First-principles data

We ran hybrid DFT (HSE06) on the hydrogen interstitial in monoclinic hafnium(IV) oxide [P2_1/c, #14] (in the lowest form on its migration path) (remark: a rival form or path lies close; not checked against measurements) and found that its defect relaxation volume in charge state +1 at EF = E_VBM is 0.7 Å³ and its relaxation volume at charge +1, Fermi level at the bottom of the conduction band is 0.8 Å³.
We ran DFT-PBEsol on interstitial P in rutile GeO2 [P42/mnm] (in the lowest form on its migration path) (remark: not checked against measurements) and found that its defect relaxation volume in charge state +3 at EF = E_VBM is 21.8 Å³ and its relaxation volume at charge +3, Fermi level at the bottom of the conduction band is 46.5 Å³.